Computed values

## (001)-oriented polar orthorhombic HfO$_{2}$ (space group Pca2_1) between short-circuited zirconium-terminated ZrN(111) electrodes, 8 cation planes thick, rock-salt ZrN strained to fit the film, abrupt single-domain model, polarization counted from cubic fluorite, at the interface that the polarization points toward
r2SCAN+rVV10 results
remark: not checked against measurements; the electrode is strained by up to 6.9%; the film reconstructed here
areal density of O(film)–Zr(electrode) contacts: 22.9 per nm²
shortest O(film)–Zr(electrode) distance: 2.20 angstrom
mean separation of film O and electrode Zr atoms in contact across the interface: 2.32 angstrom
areal density of Hf(film)–Zr(electrode) contacts: 24.8 per nm²
shortest Hf(film)–Zr(electrode) distance: 3.02 angstrom
mean separation of film Hf and electrode Zr atoms in contact across the interface: 3.37 angstrom

## ferroelectric Pca2_1 ZrO$_{2}$(001) film sandwiched between Zr(0001) electrodes under short-circuit conditions, 8 cation planes thick, hcp Zr strained to fit the film, abrupt single-domain model, polarization counted from cubic fluorite, at the interface that the polarization points away from
r2SCAN+rVV10 results
remark: not checked against measurements; the electrode is strained by up to 6.2%; an electrode reconstructed
areal density of O(film)–Zr(electrode) contacts: 25.0 per nm²
shortest O(film)–Zr(electrode) distance: 2.15 angstrom
mean separation of film O and electrode Zr atoms in contact across the interface: 2.31 angstrom
contact density N/A for Zr(film)–Zr(electrode) pairs: 28.8 per nm²
min. Zr–Zr contact length, film to electrode: 3.07 angstrom
average zirconium–zirconium contact distance between the film and the electrode: 3.49 angstrom